Within HSE06, a thin film exposing the (11-20) face of KZrTe2 (potassium zirconium telluride) (about 8 Å thick (on the ordered crystal's own axes), with Rb for the outermost K) is found to have a calculated band gap of 0.0 eV. Within PBEsol+DMFT, Li3SbNi2O6 [C2/m, #12] is found to have a calculated band gap of 4.4 eV. Within HSE06@PBE, Ba3SrTa2O9 [P-3m1] is found to have a calculated band gap of 5.3 eV. intermetallic Sc3NiAu2 [P-3m1, #164] was studied in HSEsol, where its calculated band gap equals 0.0 eV. Within HSE06, the (11-20) surface of Mo2CSi [P-6m2] (5.9 Å film) is found to have a calculated band gap of 0.0 eV. the ordered Rb0.5K0.5ZnP(11-20) surface [P-3m1, #164] (10.1 Å film) was studied in PBEsol, where its calculated band gap equals 1.2 eV. Within vdW-DF3-opt1, a (001)-oriented surface of Sc2TiO5 (scandium titanium oxide) [Cmcm, #63] (10.0 Å film) is found to have a calculated band gap of 3.5 eV. BaN3Cl [P21/m, #11] was studied in RS-DDH, where its calculated band gap equals 6.6 eV. Within HISS, a thin film exposing the (110) face of intermetallic Mg4AgIn5 (about 9 Å thick, with Ga for the outermost In) is found to have a calculated band gap of 0.0 eV. Within EV93, the (10-10) surface of Zr2CoGa3 [P63/mmc] (4.5 Å film) is found to have a calculated band gap of 0.0 eV. The (110) surface of TiW [Cmme] (5.1 Å film) was studied in r2SCAN, where its calculated band gap equals 0.0 eV. Within HSE06, CaRhNiSi2 (calcium rhodium nickel silicide) [I-4m2, #119] is found to have a calculated band gap of 0.0 eV. Within HSE06, the intermetallic Ti3Ru(110) surface [Fm-3m, #225] (11.0 Å film) is found to have a calculated band gap of 0.0 eV. Within HSE06, a (11-20)-oriented surface of InAu2Sb (indium gold antimonide) [R-3m, #166] (6.3 Å film) is found to have a calculated band gap of 0.0 eV. Ag2PtPdK10O4 [I4/mmm, #139] was studied in SCAN, where its calculated band gap equals 0.2 eV. Within r2SCAN, ordered In0.75Al0.25P0.75As0.25 [Amm2, #38] is found to have a calculated band gap of 1.2 eV.